Calculated properties

We ran r2SCAN+rVV10 on Cd1 Cu1 Ir1 Ru1 Sc4 in P4/mmm, tetragonal and found that its incompressibility is 120 GPa.
We ran r2SCAN+rVV10 on BaCaSi in Pnma and found that its incompressibility is 34 GPa.